Compound & Symmetry & System & Method & Remark & Result \\
\hline
Zr3Fe2Si3 & Cmcm & (021) surface, ending in ZrFe over Si & r²SCAN & - & direction-averaged surface stress (tensile positive) 1.5 N/m \\
Mo$_{3}$InLiO$_{8}$ & P3m1, No. 156 & Tm$_\text{In}$, in the growth that favours it most & r2SCAN with HSE06 band edges & Its formation energy is below zero at every Fermi level, so either the crystal takes up this defect in bulk, or a competing phase that would limit it isn't listed & defect formation enthalpy with the Fermi energy at midgap -0.39 eV \\
Ni1.5Mg0.5GeO4 & Fd-3m & random alloy & r2SCAN+U & - & ⟨d$_{NN}$(Ni–O)⟩ 2.06 angstrom; ⟨d$_{NN}$(Mg–O)⟩ 2.06 angstrom \\
cubic indium sesquioxide & - & C$_\text{O}$-Zr$_\text{In}$ complex & PBE0 & - & metastable transition level ε(4+/3+) measured from the VBM 2.37 eV; metastable transition level ε(+/0) measured from the VBM 2.83 eV \\
BiYSe$_{3}$ & P2$_{1}$/m, No. 11 & Bi$_\text{Y}$, in the growth that favours it most & r2SCAN+rVV10 with HSE06 band edges & further charges may be stable & defect formation enthalpy with the Fermi energy at midgap 0.05 eV \\
(100)-oriented V$_{5}$As$_{3}$ surface & I4/mcm, No. 140 & V termination above As & r²SCAN & - & direction-averaged surface stress (tensile positive) 2.0 N/m \\
cubic diamond (carbon) & - & Mn$_\text{i}$ & r2SCAN with HSE06 band edges & - & transition level ε(+/0) measured from the VBM 1.92 eV; transition level ε(+/0) measured down from the CBM 3.38 eV; transition level ε(0/-) measured from the VBM 3.50 eV; transition level ε(0/-) measured down from the CBM 1.81 eV; transition level ε(-/2-) measured from the VBM 5.14 eV; transition level ε(-/2-) measured down from the CBM 0.16 eV \\
W$_{2}$CuYO$_{8}$ & P$\bar{1}$, No. 2 & Mg$_\text{Cu}$ & HSE06 & further charges may be stable & transition level ε(+/0) measured from the VBM 1.90 eV; transition level ε(+/0) measured down from the CBM 0.47 eV \\
potassium beryllium phosphate & Pna2$_{1}$, No. 33 & O$_\text{i}$, in the growth that favours it most & r2SCAN with HSE06 band edges & - & defect formation enthalpy with the Fermi energy at midgap 3.21 eV \\
rock-salt lead(II) telluride & - & V$_\text{Te}$ & r2SCAN+rVV10 with HSE06 band edges & further charges may be stable & transition level ε(2+/0) measured from the VBM 0.68 eV; transition level ε(2+/0) measured down from the CBM 0.47 eV \\
(111)-oriented Mn$_{23}$C$_{6}$ surface & Fm$\bar{3}$m, No. 225 & 3 Mn termination above 3 Mn and 2 C & r²SCAN & - & γ$_{surf}$ 1.8 J/m2 \\
α-trimagnesium dinitride & - & N$_\text{i}$ & r2SCAN with HSE06 band edges & - & transition level ε(+/0) measured from the VBM 1.83 eV; transition level ε(+/0) measured down from the CBM 0.92 eV; transition level ε(0/-) measured from the VBM 2.33 eV; transition level ε(0/-) measured down from the CBM 0.43 eV \\
TaGdNaKO$_{5}$ & P4/nmm, No. 129 & neutral V$_\text{O}$, site 8j at 0.02 0.02 0.67, O-rich & r²SCAN & - & energy of formation 6.3 eV \\
Ga$_{7}$BN$_{8}$ & Cm, No. 8 & Ga$_\text{i}$, in the growth that favours it most & r2SCAN with HSE06 band edges & further charges may be stable & defect formation enthalpy with the Fermi energy at midgap 2.79 eV \\
beta-trisilicon tetranitride & P6$_{3}$/m, No. 176 & Mg$_\text{Si}$-Mg$_\text{Si}$ complex & HSE06 & the host may rearrange around Mg_Si–Mg_Si(0) & E$_{b}$ for neutral defects (positive means attraction) 1.82 eV \\
TaI$_{2}$Cl$_{3}$ & P$\bar{1}$, No. 2 & I$_\text{Cl}$, site 2i at 0.1 0.78 0.61, in equilibrium with the phases into which the crystal would decompose & r2SCAN+rVV10 with HSE06 band edges & - & E$_{f}$(q = 0, E$_{F}$ = E$_{VBM}$) 0.02 eV; E$_{f}$(q = -1, E$_{F}$ = E$_{VBM}$) 2.48 eV; E$_{f}$(q = -2, E$_{F}$ = E$_{VBM}$) 5.43 eV \\